Computed values

zirconium ditelluride (P-3m1), free-standing 2D crystal, 1L
functional: DFT (LDA)
formation energy: -0.86 eV/atom

Sn2Si4C5Ge (Cm)
functional: DFT-PBEsol
formation energy: 0.31 eV/atom

WSeTe (P63mc)
functional: rVV10
formation energy: -0.19 eV/atom

Ga2Al2NAs3 (Pm)
functional: DFT-PBE
formation energy: -0.27 eV/atom